Crystal, Symmetry, Theory, Result
orthorhombic NbVMo6, "Amm2, #38", DFT-r2SCAN, formation energy per atom -0.08 eV per atom
rhombohedral Y2Mg15Zn2, "R-3m, #166", DFT-r2SCAN, plasma energy 3.29 eV; root-mean-square Fermi velocity 5.09 ×10⁵ m/s; product of electrical resistivity ρ and carrier mean free path λ 24.9 ×10⁻¹⁶ Ω m²; lowest plasma frequency ω_p 3.18 eV; maximum plasma frequency 3.50 eV; resistivity × MFP along the best axis 22.4 ×10⁻¹⁶ Ω m²